DFT results

bare W(110) versus amorphous SiO2 with 4.1 OH per nm², initial uptake of isopropoxodimethylaluminium after the inhibitor bis(dimethylamino)dimethylsilane (100 Pa; a layer with a one-molecule gap in each cell wherever it stays), precursor at 10 Pa by transition-state theory on rev-vdW-DF2//r2SCAN+rVV10 (no better than guessing on published processes) (remark: this method missed its lab check on sticking probabilities; first steps on ideal surfaces, not a film's selectivity; one patch of a glass that a learned potential made; the reference surface relaxed to a lower form; the slab has a lower form; this approach missed its lab check on selectivity; uptake on SiO2 may be too high; uptake on W(110) may be too high) -> log10 of the uptake rate on W(110) over that on SiO2 (150 °C) 0.5, log10 of the uptake rate on W(110) over that on SiO2 (250 °C) 0.9